Calculated properties

compound & symmetry & case & functional & remark & workfunction [eV] & expt. \\
\hline
AgCuAl(11$\bar{2}$0) slab & R3m, no. 160 & 7.2-Å-thick slab & DFT (PBE) & - & 4.39 & - \\
Mg3Bi & Pm-3m & (111) surface, 13.2 Å film & PBE+D3(BJ) & - & 3.94 & - \\
ordered W$_{0.5}$Mo$_{0.5}$Ge$_{0.5}$Si$_{1.5}$(010) slab & Amm2, no. 38 & 6.8-Å-thick slab & SCAN & - & 4.36 & - \\
rock-salt VC & Fm-3m & (001) surface, 12.5 Å film & DFT (PBEsol) & - & 4.35 & VC (Fm-3m): work function = 3.85 eV (298 K) \\
Fe$_{3}$MnPtNi(110) slab & P4mm, no. 99 & 3.6-Å-thick slab & BLYP & - & 4.08 & - \\
Hf$_{2}$Al$_{3}$(100) slab & Fdd2, no. 43 & 9.5-Å-thick slab & DFT-LDA & - & 4.15 & - \\
VIr$_{3}$(100) slab & I4/mmm, no. 139 & 5.7-Å-thick slab & DFT (PBEsol) & - & 5.11 & - \\
Hf$_{4}$CN$_{3}$(010) slab & C2/m, no. 12 & 4.8-Å-thick slab & DFT (PBEsol) & - & 3.60 & - \\
Sn$_{3}$H & - & two-dimensional crystal, Br substitution at the outermost H sites & HSE06 hybrid DFT & - & 6.11 & - \\
Ta$_{3}$Ti(110) slab & Fm$\bar{3}$m, no. 225 & 4.7-Å-thick slab & DFT (PBE) & - & 4.39 & - \\
Y$_{2}$BNBr$_{2}$ & - & two-dimensional crystal & vdW-DF-cx & doubtful & 4.61 & - \\
ordered PtGe$_{0.5}$Si$_{0.5}$(100) slab & Pmn2$_{1}$, no. 31 & 3.6-Å-thick slab & DFT (PBEsol) & doubtful & 4.94 & - \\
MnP-type platinum monogermanide(100) slab & - & 8.6-Å-thick slab & DFT (PBE) & - & 4.77 & - \\
ditantalum pentoxide (Ta$_{2}$O$_{5}$) & - & (010)-cut slab, roughly 13 Å in thickness, outermost O sites occupied by S & WC & - & 4.33 & - \\
orthorhombic dicobalt phosphide(001) slab & - & 13.1-Å-thick slab & PBE+rVV10L & - & 4.94 & - \\
CoAl$_{4}$(001) slab & I4/m, no. 87 & 5.7-Å-thick slab & DFT-LDA & - & 4.64 & - \\
marcasite FeTe2 & Pnnm & (010) surface, 12.5 Å film & DFT-LDA & doubtful & 4.99 & - \\
HfSeTe & P$\bar{3}$m1, no. 164 & two-dimensional crystal, 1L & PBE+D3(BJ) & doubtful & 4.78 & - \\
cubic zirconium(III) nitride(001) slab & - & 4.6-Å-thick slab & DFT (PBEsol) & - & 2.66 & ZrN (Fm-3m): work function = 3.9 eV \\
TiZrPTe$_{2}$ & - & neutral Te on the P site ($\mathrm{Te_{P}}$) in a sheet, 35-site supercell & DFT (PBEsol) & - & 5.01 & - \\
AgSn$_{2}$(111) slab & Fm$\bar{3}$m, no. 225 & 7.9-Å-thick slab & optB86b-vdW & - & 4.22 & - \\
manganese monophosphide (MnP) & Pnma, no. 62 & (001) face, 5.8-Å-thick slab & DFT (PBEsol) & - & 5.03 & - \\
titanium(II) hydride (TiH$_{2}$) & - & (110)-cut slab, thickness: approx. 8 Å & r2SCAN meta-GGA & - & 3.09 & - \\
InLiO & P4/mmm & (110) surface, 10.4 Å film & DFT-LDA & - & 4.25 & - \\
B20 cobalt monosilicide(001) slab & - & 6.7-Å-thick slab & DFT (PBE) & - & 4.57 & CoSi (P213): work function = 4.87 eV (polycrystal) \\
PbGe & R-3m & (11-20) surface, 5.1 Å film & DFT-LDA & - & 4.29 & - \\
HfIrSi$_{2}$(100) slab & Pmn2$_{1}$, no. 31 & 6.1-Å-thick slab & DFT (PBE) & - & 4.40 & - \\
zirconium disilicide (ZrSi$_{2}$) & Fddd, no. 70 & (001) face, 8.9-Å-thick slab & RPBE & - & 3.21 & ZrSi2 (Cmcm): work function = 3.95 eV \\
VPtSi(110) slab & F$\bar{4}$3m, no. 216 & 8.2-Å-thick slab & RPBE & - & 4.15 & - \\
CoCuAl2 & P4/mmm & (110) surface, 6.1 Å film & DFT (PBE) & - & 4.69 & - \\
D022 tantalum trialuminide(100) slab & - & 7.7-Å-thick slab & DFT (PBE) & - & 4.35 & TaAl3 (phase not stated): work function = 3 eV (1500 K, approximate) \\
elemental tin (Sn) & Cmce, no. 64 & (001) face, 6.5-Å-thick slab & DFT (PBEsol) & - & 4.16 & Sn (β, I41/amd): work function = 4.39 eV (photoelectric threshold) \\